| crystal | symmetry | case | theory | remark | result |
|---|---|---|---|---|---|
| CuNbTe2 | P21/m | r2SCAN structure, axes b < a < c | HSE06 + Boltzmann transport with a constant mean free path | the same calculation in r2SCAN missed its lab check; so anisotropic that a polycrystal's value can lie far from the mean | Hall carrier concentration n_H at 295 K (from the magnitude of the mean R_H) 1.31 ×10²² cm⁻³; Hall mobility at 295 K divided by the mean free path in nm 1.09 cm² V⁻¹ s⁻¹ |
| clean GaN(0001)-2×2 with Ga adatoms | - | band of the O-H stretch of OH bonded to Ga (one mode per cell) at the reacting site after the step H2O(g) → OH* + H* (at an adatom and the nearest rest atom (bare Ga and bare Ga)), 1.0 nm² surface cell | DFT-PBEsol | the product may have lower forms | avg. bond length (stretching bonds) 0.976 angstrom |
| beta-Si3N4 | #176 | B incorporated on the Si sublattice adjacent to C incorporated on the N sublattice, most stable geometry for each charge state | DFT-r2SCAN | the supercell may bias an open shell's anisotropy; not checked against measurements | lowest principal elastic dipole moment at charge +1 and E_F = E_v (positive sign: defect expands the lattice) -24.6 eV; intermediate principal value of the elastic dipole tensor (positive = expansive) for charge state +1, Fermi level at the VBM 2.9 eV; largest principal value of the elastic dipole tensor in charge state +1 with the Fermi level at the VBM (positive for lattice expansion) 8.7 eV |
| a-Al2O3 (7.2 OH/nm²) | - | tricarbonyl(cycloheptatriene)molybdenum adsorbed on a full inhibitor layer of acetic acid (bound by AcOH + OH* → C2H3O2* + H2O; 5.4 per nm²), less one molecule per cell,, 1.11 nm² slab cell, gas phase at 10 Pa | transition-state theory on HSE06-D3(BJ)//r2SCAN+rVV10 | not checked against measurements; one patch of a glass that a learned potential made; the reference layer relaxed to a lower form; the slab has a lower form; with estimated vibrations | log10 of the equilibrium site occupancy (fraction of sites) by the intact molecule at 250 °C, neglecting reactions -6.1 |